Within DFT (r2SCAN), Ni4CdO8 (R-3m) is found to have a mean atomic volume of 11.6 Å3/atom.
GaSmTe2 (P21/m) was studied in r²SCAN+rVV10, where its mean atomic volume equals 27.5 Å3/atom.
Sm2Ta2O7Cl2 (C2/m) was studied in DFT (r2SCAN), where its mean atomic volume equals 14.4 Å3/atom.
ZnCu2SiO4 (Pc) was studied in DFT (r2SCAN), where its mean atomic volume equals 11.2 Å3/atom.